Computed values

With r²SCAN+rVV10, we obtain for Sn substitutional at the Se site of freestanding single-layer 2H-MoSe₂ (remark: not checked against measurements) a formation energy when neutral (from α-Sn and solid Se) of 2.79 eV.
Calculations on polar orthorhombic (Pca21) ZrO₂ (clamped to the polar phase's (001) plane at -1% biaxial strain, in its own lowest orientation) with HSE06 on r²SCAN+rVV10 geometries (remark: not checked against measurements) yield a ΔE relative to the polar Pca2_1 film of 0.0 meV per formula unit.
Calculations on reacted WF6 (split into F5W (on O) and F (on Si)) on amorphous SiO₂ surface with OH at an areal density of 4.1 nm⁻² (coverage 0.69 per nm²) with r²SCAN on r²SCAN+rVV10 geometries (remark: one small patch, and a learned potential made the glass; the surface is metastable, as it has a lower form; other products may be lower) yield an adsorbate-induced vacuum level shift relative to the adsorbate-free surface of 0.28 eV.
Calculations on a Ga atom (neighbours O at 1.82, 1.88, 1.88 and 1.88 Å; nearest metal Ga at 3.02 Å; 4.72 Å from the defect) at an O vacancy holding one H (charge 0; as H on metal; the missing O was bonded to 1 In and 2 Ga; nearest metals Ga at 1.9 Å, In at 2.1 Å, Ga at 2.1 Å, Ga at 3.1 Å and Ga at 3.6 Å) in amorphous In-Ga oxide (In:Ga = 1:5) with r2SCAN meta-GGA (remark: a learned potential made the glass; this form is never the stable one in HSE06) yield a s-orbital spin population in the atom's PAW sphere of 0.006 electrons, a p-projected spin density integrated over the atomic PAW sphere of 0.006 electrons and a local d spin magnetization in the PAW sphere of 0.002 electrons.
Calculations on the recoil ejection of NH from the surface of β-Si3N4(0001) with 6.0 F and 6.0 NH per nm² (kick along the outward normal to the group NH as a whole, which has 2 N-Si bonds to the surface and whose N lies 1.32 Å below the highest atom, 1.50 nm² cell at 0 K) with RPBE on r²SCAN geometries (remark: not checked against measurements) yield a neutral NH removal energy at frozen geometry of 6.87 eV.
With ωB97X-D3(BJ), we obtain for gaseous GeCl2(NHMe2) (name: dichloro(dimethylamine)germanium) a vibrational zero-point energy of 2.693 eV.
With r2SCAN meta-GGA, we obtain for a Ga atom (neighbours O at 1.80, 1.84 and 1.93 Å; H at 1.58 Å; nearest metal Zn at 2.95 Å; 1.58 Å from the defect) at an O vacancy holding one H (charge +1; as H on metal; the missing O was bonded to 1 In, 1 Ga and 2 Zn; nearest metals Ga at 1.7 Å, Zn at 2.1 Å, In at 2.5 Å, Zn at 2.8 Å and Zn at 3.5 Å) in amorphous 4:2:3 indium-gallium-zinc oxide (remark: not checked against measurements; a learned potential made the glass; without the cell's charged background, about 0.2 eV higher per unit of positive charge; with the core hole its sign may differ) an initial-state Ga 1s core-level shift (CLS) from the mean Ga binding energy in the defect-free film of 0.55 eV and an initial-state gallium 1s core-electron binding energy minus that of the same atom without the defect of 0.59 eV.
With rev-vdW-DF2//r²SCAN+rVV10, we obtain for a full inhibitor layer of trimethoxy(propyl)silane (bound by Si(nPr)(OMe)3 + H* → SiC5H13O2* + CH4O) on a-Ta₂O₅ slab with 4.7 surface OH per nm² (1.27 nm² cell, 1.6 molecules per nm²) (remark: r2SCAN+rVV10 missed its lab check on layers' densities and losses; one patch of a glass that a learned potential made; the slab has a lower form) a mean reaction energy per molecule of -1.04 eV and a ΔE for re-adding the most weakly bound molecule to the layer of -0.92 eV.
Calculations on anatase TiO2 with 1 Sr for Ti and 2 F for O in 8 formula units (lowest arrangement found, stress-free) with DFT-LDA (remark: the same calculation in r2SCAN+rVV10 missed its lab check; these methods wrongly put other TiO2 phases below rutile) yield a ΔE_tot w.r.t. the rutile-type phase of -130.5 meV per formula unit.
With LAK on r²SCAN geometries, we obtain for an O atom (bonded to 1 In, 1 Ga and 1 Zn; 2.84 Å from the defect) at interstitial H (charge -1; as a hydroxyl; nearest metals Zn at 2.3 Å, Zn at 2.3 Å, Ga at 2.5 Å, Ga at 2.8 Å and In at 3.0 Å) in amorphous 1:1:2 indium-gallium-zinc oxide (remark: such values missed their lab check; a learned potential made the glass; metals trap two of the electrons, and in HSE06 such forms are almost never as stable as charge +1) an oxygen-17 quadrupolar coupling C_Q of 4.38 MHz.
With PBEsol ΔSCF on r²SCAN+rVV10 geometries, we obtain for a Cl atom (bonded to 2 In of the surface) of reacted SiMe3Cl (split into C3H9Si (on O) and Cl (on In)) on pristine bixbyite-type In₂O₃(111) (coverage 0.56 per nm²) (remark: its lab check passed, but had no case like this; other products may be lower) an E_B(Cl 2p3/2) (adsorbate-free surface E_vac = 0, calibrated to one experimental line) of 203.54 eV.
Calculations on the Re interstitial (Reᵢ) in Si (charge -1, spin 1, about Td symmetry, nucleus: Si with 4 Si at 2.35 to 2.36 Å, 4.49 Å from the atom with the most spin, mean of 12 alike) with r²SCAN on HSE06 geometries (remark: sensitive to the k-mesh) yield a net spin within the atom's Voronoi cell of 0.012 electrons.
With PBEsol ΔSCF on r²SCAN+rVV10 geometries, we obtain for a Cl atom (bonded to Si; Cl-Si 2.03 Å; one of 4 alike) of intact adsorbed Si2Cl6 on amorphous Al₂O₃ surface with OH at an areal density of 7.2 nm⁻² (coverage 0.90 per nm²) (remark: its lab check passed, but had no case like this; one small patch, and a learned potential made the glass; the surface is metastable, as it has a lower form; a bond of the surface opens) an E_B(Cl 2p3/2) (adsorbate-free surface E_vac = 0, calibrated to one experimental line) of 204.73 eV.
With CCSD(T)//ωB97X-D3(BJ), we obtain for the gas-phase dissociative electron attachment e⁻ + InMe(OSiH3) → In(OSiH3)⁻ + CH3 (remark: not checked against measurements) a thermochemical threshold at 0 K of 0.15 eV.
Calculations on the gas-phase dissociation HfOF2⁻ → HfOF⁻ + F with ωB97M-V//ωB97X-D3(BJ) (remark: not checked against measurements) yield an energy of dissociation at 0 K of 6.33 eV.
Calculations on atomic aluminum adsorbed as a layer on Ni(111) (0.85 nm² cell) with rev-vdW-DF2 (remark: not checked against measurements; lies above a mixture of thinner and denser layers in rev-vdW-DF2) yield an average formation energy per adsorbate at a coverage of 4.7 nm⁻², relative to bulk Al of -0.77 eV and an average formation energy per adsorbate at a coverage of 7.1 nm⁻², relative to bulk Al of -0.82 eV.
With ωB97M-V/SMD//B3LYP-D4, we obtain for the first transition state in the aqueous oxidation of the Si-C bond of Si(OSiH3)3-CH3 (a cluster model of a low-k organosilicate) by HO2⁻ (3 further explicit waters, etchant at 1 mol/L, multistep oxidation; at this point: Si-O forms) a WBI of the Si–C bond to the leaving group of 0.83, an IAO net charge q(Si) of the central atom of 1.79 e, an intrinsic atomic orbital (IAO) charge of the departing carbon of -0.91 e and a WBI of the forming Si–O bond of 0.11.
Calculations on the gas-phase electron-impact dissociative ionization e + InCl₂(NSi₂H₆) → InCl₂⁺ + NSi₂H₆ + 2e with r²SCAN-D4//ωB97X-D3(BJ) (remark: not checked against measurements) yield a thermochemical threshold at 0 K of 11.15 eV.
Calculations on a Ga atom (bonded to 4 O; 3.67 Å from the defect) at an O vacancy holding one H (charge -1; as H on metal; the missing O was bonded to 1 In and 3 Ga; nearest metals Ga at 2.0 Å, Ga at 2.2 Å, Ga at 2.5 Å, In at 2.5 Å and In at 2.9 Å) in amorphous InGaZnO₄ with HSE06 on r²SCAN geometries (remark: such values missed their lab check; a learned potential made the glass; metals trap two of the electrons, and in HSE06 such forms are almost never as stable as charge +1) yield a ⁷¹Ga quadrupole coupling C_Q (eQV_zz/h) of 19.0 MHz.
With HSE06 on r²SCAN geometries, we obtain for an In atom (bonded to 5 O; 3.72 Å from the defect) at an O vacancy (charge +2; the missing O was bonded to 4 In; nearest metals In at 2.2 Å, In at 2.5 Å, In at 2.6 Å, In at 2.6 Å and In at 3.7 Å) in amorphous In-Ga-Zn oxide (In:Ga:Zn = 10:1:1) (remark: such values missed their lab check, which had only other elements; a learned potential made the glass) a ¹¹⁵In quadrupolar coupling constant C_Q of 236 MHz.
Calculations on BO* → B* + O* on Si-terminated tetragonal MoSi₂(112) with harmonic transition-state theory on rev-vdW-DF2 (remark: this method missed its lab check on barriers; a lower path, on which other bonds change too, may exist) yield a lg(k_fwd/s⁻¹) at 200 °C of -4.5, a lg(k_fwd/s⁻¹) at 300 °C of -1.5 and a lg(k_fwd/s⁻¹) at 400 °C of 0.7.
Calculations on interstitial Ta in TaSi2 (space group P6222) with GGA-PBEsol (remark: not checked against measurements) yield an effective energy of formation of the defect at 300 °C, stoichiometric crystal of 6.84 eV.
Calculations on In-site C (C_In) in ordered In₀.₇₅Al₀.₂₅As (space group P-43m, cubic) (an ordered alloy) with r²SCAN+rVV10 with HSE06 band edges (remark: spin-orbit coupling matters here, and is left out; this method missed its lab check) yield an ε(0/+) − E_v of 0.98 eV and an E_c − ε(0/+) of 0.05 eV.
Calculations on the second transition state in the aqueous cleavage of the Si-O bond of Si(OH)3-OH by HF (1 further explicit water, etchant at 1 mol/L, associative path; at this point: Si-O breaks) with ωB97M-V/SMD//B3LYP-D4 yield a WBI of the Si–O bond to the leaving group of 0.23, an IAO net charge q(Si) of the central atom of 1.96 e and an intrinsic atomic orbital (IAO) charge of the departing oxygen of -0.74 e.
With r²SCAN-D4//ωB97X-D3(BJ), we obtain for the gas-phase dissociative electron attachment e⁻ + PtS → Pt + S⁻ (remark: not checked against measurements; includes a large, rough spin-orbit shift; a ground state's spin is unsure) a thermochemical threshold at 0 K of 2.37 eV.
Calculations on IrSi (iridium silicide) (space group Pnma, orthorhombic) (stoichiometric crystal) with r²SCAN + transition-state theory with r²SCAN vibrations (remark: this method missed its lab check on diffusion in compounds; the perfect crystal would probably distort at 0 K; the crystal distorts easily, so it may depend on the cell; may not be converged with the cell's size; a lower path may exist) yield a -d ln D/d(1/k_BT) at 300 °C, D being the net-transport (not tracer) diffusivity of Si along b of 3.12 eV, a log10 of the mass-transport (non-tracer) diffusion coefficient of Si along the b axis in cm²/s at 100 °C of -45.3, a log10 of the mass-transport (non-tracer) diffusion coefficient of Si along the b axis in cm²/s at 300 °C of -30.6, a log10 of the mass-transport (non-tracer) diffusion coefficient of Si along the b axis in cm²/s at 400 °C of -26.6, a pre-exponential factor of the net-transport (non-tracer) diffusion coefficient of Si along the b axis of 0.0006 cm²/s and an activation volume for net-transport (non-tracer) diffusion of Si along the b axis of 0.99 atomic volumes.
With a collision-limit estimate on CCSD(T)//PBE0-D3(BJ), we obtain for the gas-phase reaction MoF3Cl2 → MoF3Cl + Cl (remark: not checked against measurements) a common logarithm of an upper bound on the high-pressure-limit rate constant in s⁻¹ at 200 °C of -8.5, a common logarithm of an upper bound on the high-pressure-limit rate constant in s⁻¹ at 300 °C of -4.0 and a common logarithm of an upper bound on the high-pressure-limit rate constant in s⁻¹ at 400 °C of -1.0.
With optB88-vdW//rev-vdW-DF2, we obtain for surface-bound cyclo[CH(SiI₂)CHCHCHCH] on the Si-terminated RhSi(011) slab (MnP-type bulk cell with b < a < c) (remark: the same calculation in rev-vdW-DF2 missed its lab check) a formation energy relative to HI(g), SiH₄(g), CH₄(g) and H₂(g) of 1.22 eV.
Calculations on the surface reaction Si₂H₆* + Cl* → SiH₃SiH₂* + HCl* on the Ru/Si-terminated (110) surface of CsCl-type RuSi with RPBE//rev-vdW-DF2 (remark: not checked against measurements; an adsorbate has partly split; a bond is so stretched that an adsorbate may be little more than its pieces) yield a reaction energy for separately adsorbed reactants and products of 0.73 eV.
With r²SCAN+rVV10 with PBEsol's Born charges and ε∞, we obtain for a perovskite cell of 8 SrHfO₃ units with 1 of its strontium atoms replaced by magnesium (stress-free, space group Pm, pseudocubic axes a ≤ b ≤ c, single domain at 0 K and fixed strain) (remark: this method missed its lab check) an orientationally averaged static dielectric constant of 25.2, a static ε_r (E ∥ a) of 25.4, a static permittivity in the b direction of 25.2 and a static permittivity ε_c of 25.1.
With r²SCAN+rVV10, we obtain for an MFM capacitor at V = 0 (film: Pca21 ZrO₂ (001), both electrodes: MoN (0001) with Mo termination) (8 cation planes thick, NiAs-type MoN strained to fit the film, abrupt single-domain model, polarization counted from cubic fluorite, planes counted from the interface that the polarization points away from) (remark: not checked against measurements; the electrode is strained by up to 7.6%) an out-of-plane polar shift between the cation and anion sublattices at cation layer 2 of 0.32 Å, an out-of-plane polar shift between the cation and anion sublattices at cation layer 3 of 0.33 Å, an out-of-plane polar shift between the cation and anion sublattices at cation layer 4 of 0.33 Å, an out-of-plane polar shift between the cation and anion sublattices at cation layer 5 of 0.34 Å, an out-of-plane polar shift between the cation and anion sublattices at cation layer 6 of 0.34 Å and an out-of-plane polar shift between the cation and anion sublattices at cation layer 7 of 0.34 Å.
With LC-ωPBE-D3(BJ)/SMD//B3LYP-D4, we obtain for GaN etching in water (cluster Ga(OH)₂(H₂O)-NHGa(OH)₂(H₂O), Ga-N bond broken by 2 HF) (3 further explicit waters, etchant at 1 mol/L, its parts already together, a path on which the metal first binds the new group) (remark: this method missed its lab check; rough, as its top isn't a saddle; the metal has fewer neighbors than in many solids, so may react far more easily than its film; the metal may hold too few waters; ωB97M-V's barriers on metals are below measured ones; forms with a further bridge, which can be much lower, were left out) an activation free energy at 25 °C (largest rise from the reactants or any earlier minimum) of 64.7 kJ mol⁻¹ and a log₁₀(k_TST/s⁻¹) per bond (25 °C, [preassociated etchant] = 1 M) of 1.5.